## tantalum carbide (100) [Fm-3m] on a GST124(0001) [R-3m] substrate
r2SCAN+rVV10 results
remark: this method failed a lab check: work of separation
ideal work of separation: 0.65 J/m²

## Fm-3m MgS(100) on I4/mmm Ba2ZnN2(001)
r2SCAN+rVV10 results
ideal work of separation: 0.64 J/m²
shortest interatomic distance across the interface: 1.99 angstrom
interfacial dipole: 1.10 eV